According to DFT-r2SCAN, S2SmTl(11-20) (R-3m) (4.1 Å slab) has a magnetic moment per atom of 1.25 μ_B/atom. According to EAM (force field), CoMoNi2 (Cmcm) (remark: doubtful: it relaxed to a cell whose proportions differ from the given one's by over 8%; without LO-TO splitting) has a highest-frequency Γ mode without LO–TO splitting of 311 1/cm. According to SevenNet-0 (machine-learned potential), AsBa4HgP3Zn (P1) has a transverse sound velocity vt of the polycrystalline aggregate of 1.644 km/s and a Debye temperature derived from elastic moduli of 171.4 K. At the DFT-r2SCAN level, Pt_Pd (next to 2 Pd, 6 Ru and 4 Ta) in Pd3Ru3Ta2 (Pmmm) (1/12 substitution) shows an average DOS within approximately ±0.4 eV of the Fermi level of 0.661 states/eV per atom.